DFT results

| Crystal | Case | Method | Remark | Change in standard Gibbs free energy at 25 °C [kJ mol⁻¹] |
|---|---|---|---|---|
| aqueous conversion of [Cu(C10H12N2O8)(H2O)]³⁻ (distorted trigonal bipyramidal, singlet, ligand bound by 2 amine N and 2 carboxyl O) to [Cu(C10H12N2O8)]³⁻ (trigonal bipyramidal, singlet, ligand bound by 2 amine N and 3 carboxyl O) | balanced by liquid water; ligand, in any protonation state: ethylenediaminetetraacetate | PBE0-D3(BJ)/SMD//B3LYP-D4 with no outer waters | not checked against measurements | -4.7 |